InAuZn2O4 (#160) was studied in HSE06, where its calculated least direct gap equals 2.38 eV and its calculated band gap with spin-orbit coupling equals 1.02 eV.
AlCd4PTe4 (#82) was studied in r2SCAN+rVV10, where its calculated least direct gap equals 1.42 eV.